Simulation summary

r2SCAN predicts that ThMg34B70 (space group P6/m) has a net magnetization of 0.0 μB/atom.
r2SCAN+U predicts that Ac2CoHfO6 (space group P21/c) has a maximum atomic magnetic moment μ_max of 2.63 Bohr magnetons, a magnetic polarization J of 0.00 T and a FM stabilisation energy against the most favourable competing order of -3 meV per magnetic atom.
HSE06 predicts that Na3Cu3As2S6 (space group I-43m) has a net magnetization of 0.0 μB/atom.
HSE06+MBD-FI (on r2SCAN+rVV10's structures) predicts that orthorhombic PdS2 (space group Pbca) (scheme: MBD-FI, parts: layers) has an interlayer binding energy (HSE06+MBD-FI) of 24.0 meV/Å².
r2SCAN gives Mg13Al16 (space group I-43m) a net magnetization of 0.0 μB/atom.
r2SCAN+rVV10 gives Cs2K2Sr2Ti3Ta2O14F2 (space group Fmm2) a calculated direct band gap of 2.75 eV.
r2SCAN gives Ir8Pt3Hg3CdGa3Al6 (space group Pmm2) a volume per atom of 15 Å³/atom.
RPA, on RPBE's structures predicts that the (110) facet of TiMoGa6 (space group Cmmm) (sites: 2) has a ΔE_ads of CO at the RPA level of -1.61 eV.
the study of doping limits (r2SCAN+rVV10, against HSE06's band edges) gives ZnSnN2 (space group Pmc21) a p-type dopability limit above the valence band edge of 0.89 eV and an n-type doping limit below the conduction band minimum of -1.00 eV.
r2SCAN+rVV10 gives H4Si3O4 (space group P21) a ΔE_f of -1.6 eV atom⁻¹.
r2SCAN gives Ta5W17GaTe (space group I4mm) a net magnetization of 0.0 μB/atom.
r2SCAN gives YPt2B2C (space group I4/mmm) a net magnetization of 0.0 μB/atom.
derived from HSE06, and from the study of doping limits (r2SCAN, against HSE06's band edges) predicts that Li2CdSiTe2S2 (space group C2) has a width of the Fermi-level window between the doping limits of 0.76 eV.
r2SCAN gives Ti6Ru2C5 (space group R-3m) a ΔE_f of -0.8 eV atom⁻¹.
r2SCAN predicts that GeAs (space group C2/m) has a ΔE_f of -0.1 eV atom⁻¹.
r2SCAN+U+rVV10, with HSE06's ε∞ gives La2CoHfO6 (space group P21/c) an ω_max(Γ) with LO–TO splitting of 701 cm⁻¹.
r2SCAN predicts that Ba2BiAlO6 (space group P-3m1) has an E_ST (electron) of 0.04 eV and an electron polaron level below the CBM of 0.87 eV.
r2SCAN gives the (010) facet of MgSc2NbN4 (space group Cmmm) a surface energy of 1.4 J/m².
r2SCAN predicts that PtGe (space group P213) has a net magnetization of 0.0 μB/atom.
PBEsol gives the (102) facet of Ta2Ir2AlSb (space group I-42d) a work function of 4.4 eV.
the study of adsorption in HSE06 (starting from r2SCAN's structures) gives the (0001) facet of Ca3Lu2O6 (space group P-3m1) a HSE06-calculated fluorine adsorption energy ΔE_F of 2.33 eV.
evGW0 gives Zn2GeO4 (space group I-42d) a calculated E_gap of 5.1 eV. Experiment gives Zn2GeO4 (willemite, R-3) a band gap of 4.6 eV.
r2SCAN+D4 predicts that SbSeBr (space group Pnma) has a ΔE_f of -0.5 eV atom⁻¹.
r2SCAN+rVV10 gives inverse perovskite La3SnN a ρ of 6.92 g/cm³, a formation energy ΔE_cp relative to the most competing phases of -45 meV atom⁻¹, a cohesive energy of 5.38 eV atom⁻¹ and a D(E_F) of 0.62 per eV per atom.